r²SCAN run on trigonal BaGeHIn (space group #156) finished: shear modulus G = 33 GPa, modulus of elasticity in tension = 78 GPa
r²SCAN run on monoclinic C₃Ta₂Tm₂ (space group #12) finished: spectral bandwidth of optical hyperbolicity = 0.00 eV, CIELAB chroma C*_ab = 4, L* value = 71.8, a* (+ red, − green) = 1, CIELAB yellow-blue coordinate b* = 4, smallest principal value of ħω_p = 2.30 eV
r2SCAN+U run on perovskite CrO₃Tl finished: mean atomic volume = 11.1 A^3/atom
r²SCAN run on tetragonal As₄Be₂GeSi (space group #82) finished: r2SCAN Boltzmann-transport lattice thermal conductivity κ_l along the best-conducting direction at 300 K = 59.16 W m⁻¹ K⁻¹
r²SCAN run on orthorhombic Ge₃Y (space group #63) finished: net magnetization = 0.00 μB per atom
r2SCAN+DMFT at 600 K with a fixed double counting run on CaMn4Al8 (space group I4/mmm) finished: change in resistivity ρ on lowering the assumed scattering rate from Γ to Γ/10 = 14 %, paramagnetic-state electron thermal conductivity at 600 K from dynamical mean-field theory = 11.8 W m⁻¹ K⁻¹
strained cells' stresses (r2SCAN) run on InGa7As8 (space group F-43m) finished: longitudinal elastic constant supplied to AMSET = 128 GPa
r²SCAN run on Y8Si11 (space group Imm2) finished: shear modulus G = 67 GPa, modulus of elasticity in tension = 162 GPa
r2SCAN+rVV10 run on monoclinic O₆SnTa₂ (space group #15) finished: theoretical band gap = 2.39 eV
r2SCAN with independent particles and HSE06's gap, at long wavelengths run on cubic H₆Mg₂Os (space group #225) finished: Δn(ω→0) in the IPA = 0.000, independent-particle refractive index in the long-wavelength limit = 2.18
r²SCAN run on monoclinic Ag₂RuSc₈ (space group #12), (0 0 1) facet finished: WF = 3.42 eV
r2SCAN, Reuss's bound at 300 K run on triclinic ordered HfGe₀.₁₂₅Si₀.₈₇₅ (space group #2) finished: B_R (300 K, r2SCAN) = 151.2 GPa
r2SCAN+rVV10 run on tetragonal BaBi₂Cd (space group #139), (1 0 2) facet finished: surface energy γ = 0.61 J/m^2
strained cells' levels (r2SCAN, without spin-orbit coupling) run on tetragonal LaRbS₄ (space group #125) finished: deformation potential constant E_1 for electrons = 0.9 eV
r²SCAN run on hexagonal Co₃Nb₂V (space group #194), (10-11) facet finished: surface energy γ = 2.85 J/m^2
PBEsol run on tetragonal SiTi₂ (space group #140), (2 1 1) facet finished: surface energy γ = 2.38 J/m^2